According to r²SCAN, of the electrons alone, at long wavelengths, Lu2Zr3O9 in P1 has a refraction index of 2.134 and a double refraction of 0.059.
At the r²SCAN+rVV10 level, Li₆GeBr₈ in Fm-3m, cubic shows an average volume per atom of 22.0 A^3/atom.
At the an independent-particle absorption spectrum (r²SCAN+rVV10, shifted to HSE06's gap) level, AuKCl₃ in I4/m, tetragonal (remark: on HSE06's gap) shows a double refraction for 589 nm light of 0.804 and a refractive index at 589 nm of 1.25.
At the r2SCAN level, PbSnS2 in R-3m shows a net magnetic moment μ of 0.00 μB per atom.
According to r2SCAN, NiZr₅Sb₉ in P4/n, tetragonal has an electron group velocity at the Fermi surface of 4.36 10⁵ m/s.
According to G0W0@r²SCAN (with r²SCAN's spin-orbit coupling added), KTlSe₂H₂ in I4/m, tetragonal has a computed direct QP gap (G₀W₀+SOC) of 3.01 eV and a computed energy of the minimum direct gap above E_g in G₀W₀ with SO coupling of 0.00 eV.
According to linear response in PBEsol, GaIr₂Ge₃ in P-4m2, tetragonal has an electron-phonon coupling constant of 1.63.
According to phonons alone in r²SCAN, at 300 K, Zn₃Ni in I4/mmm, tetragonal has an electron MFP at 300 K from r²SCAN of 13.0 nm.
According to r²SCAN+rVV10, K3AuTe2 in R-3c has an average volume per atom of 40.3 A^3/atom.
At the r²SCAN+rVV10 level, NbICl4 in C2/c shows a net magnetic moment μ of 0.00 μB per atom.
At the r2SCAN level, RbSeO₂F in P2₁/m, monoclinic shows a formation energy per atom of -1.65 eV/atom.
At the r²SCAN+rVV10 level, BiCuK₂ in Amm2, orthorhombic shows a computed energy band gap of 1.00 eV.